{"compound": "K2SrMgI6", "space_group": "Cmc21", "method": "HSE", "computed Eg [eV]": 4.53}
{"compound": "B1 S2 Tl1", "space_group": "#167", "method": "HSE", "computed Eg [eV]": 2.58}
{"compound": "ThMn4As4", "space_group": "P2/m", "method": "HSE", "computed Eg [eV]": 0.19}
{"compound": "caesium hydride", "space_group": "#109", "method": "r²SCAN", "computed Eg [eV]": 3.47, "experiment": "CsH (Fm-3m): band gap 4.4 eV (at zero pressure)"}